Calculated properties

MEAM (force field) predicts that intermetallic Ni3Fe4 (space group I4/mmm) has a lowest optical phonon at the zone centre (negative if imaginary) of 118.8 cm⁻¹.

PET-OMAD-S (machine-learned potential) predicts that TiPtGe (space group P4/nmm) has a lowest optical phonon at the zone centre (negative if imaginary) of 102.0 cm⁻¹.

DFT-LDA predicts that antimony pentachloride (SbCl5) (space group P21/c) has a lowest optical phonon at the zone centre (negative if imaginary) of 17.45 cm⁻¹.

PET-OMat-S (machine-learned potential) predicts that intermetallic Sc5Ru4In (space group P4/mmm) has a lowest optical phonon at the zone centre (negative if imaginary) of 47.19 cm⁻¹.

DFT (PBEsol) gives potassium magnesium iridium chloride (KMgIrCl6) (space group P312) a lowest optical phonon at the zone centre (negative if imaginary) of 69.01 cm⁻¹, a mean electronic relative permittivity of 3.125, an onset of strong absorption (10 per μm) of 4.049 eV, a reflectance at 589 nm of 12.58 %, a refractive index at 589 nm of 2.099 and an extinction coefficient at 589 nm of 0.007.

DFT (PBEsol) gives barium gallium niobium oxide (Ba2GaNbO6) (space group P4/mmm) a lowest optical phonon at the zone centre (negative if imaginary) of -59.13 cm⁻¹.

CHGNet 0.3.0+D3(BJ) (machine-learned potential) predicts that C14H4S12 (space group P-1) (at 2 GPa) has a lowest optical phonon at the zone centre (negative if imaginary) of 27.15 cm⁻¹.

SevenNet-0 (machine-learned potential) gives potassium barium platinum oxide (KBa2PtO6) (space group P4/mmm) a lowest optical phonon at the zone centre (negative if imaginary) of -93.08 cm⁻¹.

PET-MAD-S 1.6 (machine-learned potential) gives intermetallic HfAuZn4 (space group F-43m) a lowest optical phonon at the zone centre (negative if imaginary) of 41.90 cm⁻¹.

DFT-LDA gives PuRh3 (space group Pm-3m) (+3.6% biaxial strain in the (111) plane) a lowest optical phonon at the zone centre (negative if imaginary) of 61.70 cm⁻¹.

WC gives intermetallic CdTiGa2 (space group P4/mmm) a lowest optical phonon at the zone centre (negative if imaginary) of 110.8 cm⁻¹.

GFN1-xTB (tight binding) predicts that WZrSe4 (space group Cmm2) (remark: doubtful: it relaxed to a cell whose proportions differ from the given one's by over 8%) has a lowest optical phonon at the zone centre (negative if imaginary) of 77.97 cm⁻¹.

DFT (PBEsol) gives intermetallic Ru4Fe2NiAl7 (space group C2/m) a lowest optical phonon at the zone centre (negative if imaginary) of 123.3 cm⁻¹.

rev-vdW-DF2 predicts that magnesium cadmium tin oxide (MgCdSn2O4) (space group Pmm2) has a lowest optical phonon at the zone centre (negative if imaginary) of 68.02 cm⁻¹, an onset of strong absorption (10 per μm) of 1.301 eV, a reflectance at 589 nm of 23.66 %, a refractive index at 589 nm of 2.255, an extinction coefficient at 589 nm of 1.105 and a refractive index at 193 nm of 1.508.

SevenNet-0 (machine-learned potential) predicts that Rb2UF6 (space group P-62m) has a lowest optical phonon at the zone centre (negative if imaginary) of 40.66 cm⁻¹.

PET-OMat-S (machine-learned potential) gives rubidium palladium sulfide (Rb2PdS2) (space group Cmc21) a lowest optical phonon at the zone centre (negative if imaginary) of 16.12 cm⁻¹.

PET-OMat-S (machine-learned potential) gives chromium niobium aluminum carbide (CrNb2AlC3) (space group R3m) a lowest optical phonon at the zone centre (negative if imaginary) of 140.0 cm⁻¹.

SevenNet-0 (machine-learned potential) predicts that Pb3S2Te (space group P63mc) has a lowest optical phonon at the zone centre (negative if imaginary) of 12.94 cm⁻¹.

SevenNet-0 (machine-learned potential) predicts that a free-standing 2D crystal of tin monoselenide (SnSe) has a lowest optical phonon at the zone centre (negative if imaginary) of 16.88 cm⁻¹.

HSE06 hybrid DFT gives VTi2Si2C5 (space group P3m1) a lowest optical phonon at the zone centre (negative if imaginary) of 75.88 cm⁻¹.

HSE06 hybrid DFT gives titanium niobium gallium carbide (TiNbGaC) (space group P-6m2) a lowest optical phonon at the zone centre (negative if imaginary) of 90.64 cm⁻¹.

PET-OMat-S (machine-learned potential) gives zirconium molybdenum silicide (ZrMoSi) (space group I4/mmm) a lowest optical phonon at the zone centre (negative if imaginary) of 136.3 cm⁻¹.

DFT (PBEsol) gives intermetallic Au5Al (space group Pmmn) a lowest optical phonon at the zone centre (negative if imaginary) of 40.03 cm⁻¹.

SevenNet-l3i5 (machine-learned potential) gives Lu2CuO4 (space group I4/mmm) a lowest optical phonon at the zone centre (negative if imaginary) of 51.85 cm⁻¹.

r2SCAN meta-GGA predicts that lanthanum rhodium iridium arsenide (La2Rh4IrAs3) (space group P-4m2) has a lowest optical phonon at the zone centre (negative if imaginary) of 26.69 cm⁻¹.

EAM (force field) gives Co2Pt3Ni2 (space group R3m) a lowest optical phonon at the zone centre (negative if imaginary) of 37.48 cm⁻¹.

PET-OMat-S (machine-learned potential) gives Pb4CdS2Se3 (space group R3m) a lowest optical phonon at the zone centre (negative if imaginary) of 30.13 cm⁻¹.

r²SCAN+D3(BJ) gives SnSSe (space group P63mc) (+2% biaxial strain in the (0001) plane) a lowest optical phonon at the zone centre (negative if imaginary) of 24.51 cm⁻¹.

SevenNet-l3i5+D3(BJ) (machine-learned potential) predicts that Cd4GeSiO8 (space group P2/m) has a lowest optical phonon at the zone centre (negative if imaginary) of 76.64 cm⁻¹.

DFT (PBEsol) gives Cu2SnSeS2 (space group Cc) a lowest optical phonon at the zone centre (negative if imaginary) of 50.58 cm⁻¹.

PET-OMat-S (machine-learned potential) predicts that intermetallic Mn8FeCoZn2 (space group I4/mmm) (remark: not the ground state) has a lowest optical phonon at the zone centre (negative if imaginary) of 91.28 cm⁻¹.

MACE-MPA-0 (machine-learned potential) predicts that intermetallic Ti7Ni (space group I4/mmm) has a lowest optical phonon at the zone centre (negative if imaginary) of 56.60 cm⁻¹.